Calculated properties

When a Ge atom (in GeH3; bonded to 3 H, and to N of the surface) of reacted GeH4 (split into GeH3 (on N and Si) and H (on Si)) on β-Si<sub>3</sub>N<sub>4</sub> (0001) surface without adsorbates (areal coverage of 0.67 per square nanometer) is calculated with r2SCAN+rVV10 (remark: the surface is metastable, as it has a lower form; other products may be lower), the smallest bond length d(Ge–H) is 1.51 Å, the d<sub>max</sub>(Ge–H) is 1.66 Å, the Ge–N bond length to the surface is 1.81 Å and the vertical offset Δz from the highest non-H atom of the pre-adsorption surface is 1.3 Å.

When adsorbed CH<sub>3</sub>I on the Mo–Si-terminated t-MoSi<sub>2</sub>(110) surface (t = tetragonal) is calculated with detailed balance with unit sticking on rev-vdW-DF2 (remark: this method missed its lab check on binding energies), the log10(k<sub>d</sub>/s⁻¹) for desorption at 200 °C is 4.8, the log10(k<sub>d</sub>/s⁻¹) for desorption at 300 °C is 6.6 and the log10(k<sub>d</sub>/s⁻¹) for desorption at 400 °C is 7.8.

When Au at the Zn position in wurtzite zinc oxide (total magnetic moment 1 μB for q = 0 and 0 μB for q = -1) is calculated with HISS + one-dimensional multiphonon theory with HSE06 coupling (remark: such values missed their lab check badly, and real capture can be far faster), the direct NMP electron capture cross section, 300 K, charge state 0 is 1.3e-14 cm².

We ran BEEF-vdW on rev-vdW-DF2 geometries on an ordered monolayer of the thiol C4H10S (R-SH → RS* + ½ H2, R = butyl) on bare NiAl(110) (4.33 molecules per nm², 1 per cell) (remark: not checked against measurements) and found that its energy change per molecule on reaction of the gas with the uncoated surface (negative if energy is released) is -1.01 eV and its WF of the uncoated surface is 4.93 eV.